Simulation summary

The V<sub>K</sub><sup>×</sup> defect in rock-salt muriate of potash [Fm-3m] (supercell of 32 atoms, under potassium-rich conditions) was studied in DFT-PBEsol, where its defect formation enthalpy ΔH<sub>f</sub> equals 5.33 eV. The V<sub>Rb</sub><sup>×</sup> defect in Rb<sub>2</sub>NiF<sub>5</sub> [P4/mmm] (periodic cell with 32 atoms) was studied in DFT (LDA) (remark: doubtful: the k-mesh, or the interpolation on it, may be too coarse), where its cell spin magnetic moment equals 0.500 Bohr magnetons and its largest on-site spin moment equals 0.106 Bohr magnetons. The In<sub>Cd</sub> defect (site 1 of 2) in ordered Cd<sub>0.5</sub>Zn<sub>0.5</sub>Se<sub>0.75</sub>Te<sub>0.25</sub> [R3m] (substituted fraction x = 1/8) was studied in DFT-HSE06 (remark: doubtful: it includes the strain energy of another functional's geometry), where its substitution energy equals 1.16 eV. Rb2PdSSe [Imm2] was studied in mBEEF (remark: doubtful: it includes the strain energy of another functional's geometry), where its formation energy from the elements equals -1.04 eV per atom.